Computed values

a (001)-oriented TiO2/SiO2 superlattice in the rutile structure (space group P21/c, 2 cation layers alternating with 1, stress-free, rutile prototype axes with b ≥ a) was studied in LDA (remark: the same calculation in r2SCAN+rVV10 missed its lab check; undoped rutile TiO2 comes out much too soft), where its soft TO mode frequency for E ∥ a equals 171 1/cm, its soft-mode frequency ωs in the b direction equals 171 1/cm, its frequency of the c-polarised soft phonon equals 272 1/cm, its soft-mode fraction of the ionic dielectric constant along a equals 0.42, its Δε_soft/ε_ion along b equals 0.40 and its relative contribution of the soft mode to the lattice dielectric constant along c equals 0.94.
rutile-phase TiO2 with 1 substitutional Ge on the Ti sublattice per 8-formula-unit supercell (fully strained epitaxial (110) film on MoO2, monoclinic Cm phase, ideal rutile axes, a ≤ b) was studied in PBEsol (remark: the same calculation in r2SCAN+rVV10 missed its lab check; for one orientation of the dopants; the cell is polar, so this may be a frozen ferroelectric's response; r2SCAN+rVV10 missed a lab check of how strain shifts anatase's soft mode; undoped rutile TiO2 comes out much too soft), where its soft TO mode frequency for E ∥ a equals 127 1/cm, its soft-mode frequency ωs in the b direction equals 127 1/cm, its frequency of the c-polarised soft phonon equals 143 1/cm, its soft-mode fraction of the ionic dielectric constant along a equals 0.12, its Δε_soft/ε_ion along b equals 0.12 and its relative contribution of the soft mode to the lattice dielectric constant along c equals 0.24.
Within r2SCAN+rVV10, rutile TiO2 with 1 Bi for Ti and 1 Ta for Ti in 8 formula units (lowest arrangement found, stress-free, space group Cm, the ideal rutile cell's axes a ≤ b) (remark: this method missed its lab check; the cell is polar, so this may be a frozen ferroelectric's response; undoped rutile TiO2 comes out much too soft) is found to have a soft TO mode frequency for E ∥ a of 185 1/cm, a soft-mode frequency ωs in the b direction of 185 1/cm, a frequency of the c-polarised soft phonon of 160 1/cm, a soft-mode fraction of the ionic dielectric constant along a of 0.35, a Δε_soft/ε_ion along b of 0.35 and a relative contribution of the soft mode to the lattice dielectric constant along c of 0.26.
a superlattice of alternating (110) layers of perovskite SrTiO3 and BaZrO3 (3 and 1 cation planes in turn, stress-free, space group Pmc21, pseudocubic axes a ≤ b) was studied in PBEsol (remark: the same calculation in r2SCAN+rVV10 missed its lab check; the cell is polar, so this may be a frozen ferroelectric's response; its symmetry isn't settled; omits the quantum motion that keeps real SrTiO3 non-polar), where its soft TO mode frequency for E ∥ a equals 32 1/cm, its soft-mode frequency ωs in the b direction equals 32 1/cm, its frequency of the c-polarised soft phonon equals 141 1/cm, its soft-mode fraction of the ionic dielectric constant along a equals 0.45, its Δε_soft/ε_ion along b equals 0.45 and its relative contribution of the soft mode to the lattice dielectric constant along c equals 0.33.
(Ca, F) co-doped rutile TiO2 with 1 Ca replacing Ti and 2 F replacing O in 16 formula units (space group P1, lowest-energy configuration sampled, fully relaxed at zero pressure, a ≤ b in the parent rutile frame) was studied in r2SCAN+rVV10 (remark: this method missed its lab check; the rutile cell can't hold a distortion that may lower it; the cell is polar, so this may be a frozen ferroelectric's response; undoped rutile TiO2 comes out much too soft), where its soft TO mode frequency for E ∥ a equals 47 1/cm, its soft-mode frequency ωs in the b direction equals 47 1/cm, its frequency of the c-polarised soft phonon equals 66 1/cm, its soft-mode fraction of the ionic dielectric constant along a equals 0.46, its Δε_soft/ε_ion along b equals 0.50 and its relative contribution of the soft mode to the lattice dielectric constant along c equals 0.18.
(La, Na) co-doped SrTiO3 perovskite (1 La and 1 Na on Sr sites per 8 f.u.) (lowest-energy configuration found, zero stress, space group C2, pseudocubic axes with a ≤ b ≤ c) was studied in r2SCAN+rVV10 (remark: this method missed its lab check; functionals disagree on whether it's polar; the cell is polar, so this may be a frozen ferroelectric's response; omits the quantum motion that keeps real SrTiO3 non-polar), where its soft TO mode frequency for E ∥ a equals 36 1/cm, its soft-mode frequency ωs in the b direction equals 36 1/cm, its frequency of the c-polarised soft phonon equals 36 1/cm, its soft-mode fraction of the ionic dielectric constant along a equals 0.34, its Δε_soft/ε_ion along b equals 0.34 and its relative contribution of the soft mode to the lattice dielectric constant along c equals 0.14.
a superlattice of alternating (111) layers of perovskite SrTiO3 and BaTiO3 (alternating 1 and 1 cation layers, zero stress, space group R3m, pseudocubic axes with a ≤ b ≤ c) was studied in PBEsol (remark: the same calculation in r2SCAN+rVV10 missed its lab check; the cell is polar, so this may be a frozen ferroelectric's response; omits the quantum motion that keeps real SrTiO3 non-polar), where its soft TO mode frequency for E ∥ a equals 105 1/cm, its soft-mode frequency ωs in the b direction equals 105 1/cm, its frequency of the c-polarised soft phonon equals 105 1/cm, its soft-mode fraction of the ionic dielectric constant along a equals 0.33, its Δε_soft/ε_ion along b equals 0.33 and its relative contribution of the soft mode to the lattice dielectric constant along c equals 0.33.
an anatase cell of 8 TiO2 units with 3 of its titanium atoms replaced by tin (one SQS realization, zero-stress geometry, s.g. P2, axes in the parent anatase setting with a ≤ b) was studied in PBEsol (remark: the same calculation in r2SCAN+rVV10 missed its lab check), where its soft TO mode frequency for E ∥ a equals 50 1/cm, its soft-mode frequency ωs in the b direction equals 50 1/cm, its frequency of the c-polarised soft phonon equals 291 1/cm, its soft-mode fraction of the ionic dielectric constant along a equals 0.10, its Δε_soft/ε_ion along b equals 0.10 and its relative contribution of the soft mode to the lattice dielectric constant along c equals 0.28.
Within LDA, TiO2 in the anatase structure (film orientation: (101), biaxial strain: -3%, space group: C2/m, axes: ideal anatase cell) (remark: the same calculation in r2SCAN+rVV10 missed its lab check; r2SCAN+rVV10 missed a lab check of how strain shifts anatase's soft mode) is found to have a soft TO mode frequency for E ∥ a of 220 1/cm, a soft-mode frequency ωs in the b direction of 287 1/cm, a frequency of the c-polarised soft phonon of 374 1/cm, a soft-mode fraction of the ionic dielectric constant along a of 0.80, a Δε_soft/ε_ion along b of 0.52 and a relative contribution of the soft mode to the lattice dielectric constant along c of 0.91.
the perovskite compound PbTiO3 ((001) film at +3% biaxial strain, space group Pmc21, pseudocubic axes a ≤ b) was studied in PBEsol (remark: the same calculation in r2SCAN+rVV10 missed its lab check; functionals give different space groups; the cell is polar, so this may be a frozen ferroelectric's response; r2SCAN+rVV10 missed a lab check of how strain shifts anatase's soft mode), where its soft TO mode frequency for E ∥ a equals 72 1/cm, its soft-mode frequency ωs in the b direction equals 72 1/cm, its frequency of the c-polarised soft phonon equals 78 1/cm, its soft-mode fraction of the ionic dielectric constant along a equals 0.44, its Δε_soft/ε_ion along b equals 0.44 and its relative contribution of the soft mode to the lattice dielectric constant along c equals 0.64.
Within PBEsol, MgO in the B1 (NaCl) phase ((111) film clamped to the lattice of TiN, space group Fm-3m, pseudocubic axes a ≤ b ≤ c) (remark: the same calculation in r2SCAN+rVV10 missed its lab check; functionals give different space groups; r2SCAN+rVV10 missed a lab check of how strain shifts anatase's soft mode) is found to have a soft TO mode frequency for E ∥ a of 394 1/cm, a soft-mode frequency ωs in the b direction of 394 1/cm, a frequency of the c-polarised soft phonon of 394 1/cm, a soft-mode fraction of the ionic dielectric constant along a of 0.67, a Δε_soft/ε_ion along b of 0.67 and a relative contribution of the soft mode to the lattice dielectric constant along c of 0.67.
Within r2SCAN+rVV10, gallium- and phosphorus-doped TiO2 anatase (1 Ga and 1 P in place of titanium in 8 formula units) (lowest in energy of the arrangements tried, cell shape and volume relaxed, space group P1, parent anatase cell axes with a ≤ b) (remark: this method missed its lab check) is found to have a soft TO mode frequency for E ∥ a of 294 1/cm, a soft-mode frequency ωs in the b direction of 235 1/cm, a frequency of the c-polarised soft phonon of 299 1/cm, a soft-mode fraction of the ionic dielectric constant along a of 0.18, a Δε_soft/ε_ion along b of 0.18 and a relative contribution of the soft mode to the lattice dielectric constant along c of 0.14.